Simulation summary

[r²SCAN] tetragonal Ti3Nb [I4/mmm, #139]: colour parameter L* = 79, a* = 1, color parameter b* = 3, CIELAB chroma C* = 3
[r²SCAN] orthorhombic TiAsTe [Immm, #71]: ρλ along the worst axis = 137 ×10⁻¹⁶ Ω m²
[r²SCAN+rVV10] Ag2CuTeSe4 [I-4]: interband ε_2 at 3 eV = 6.9, interband ε_2 at 5 eV = 5.5
[r²SCAN+rVV10] triclinic Rb2NiTiS4 [P-1, #2]: formation enthalpy = -1.3 eV per atom
[r²SCAN] monoclinic La2AgAl3 [Cm, #8]: λ_dip (reflectance) = 660 nm, reflectance at the dip = 55 %
[r²SCAN+U] cubic ZnCoAl4O8 [F-43m, #216]: incompressibility = 212 GPa
[r²SCAN] rhombohedral NaLi2TlF6 [R3, #146]: energy above hull (E_hull) = 29 meV per atom, energy of cohesion = 3.82 eV per atom, density = 5.04 g/cm³, SOC-corrected formation energy = -2.653 eV per atom
[r²SCAN+rVV10] orthorhombic In5Ga2Bi2 [Cmce, #64]: plasma energy = 4.95 eV, r.m.s. Fermi speed = 7.18 ×10⁵ m/s, ρ·λ = 15.6 ×10⁻¹⁶ Ω m², lowest free-carrier plasma energy = 4.54 eV, plasma frequency along the direction where it is highest = 5.25 eV, resistivity–mean free path product along the best axis = 14.0 ×10⁻¹⁶ Ω m²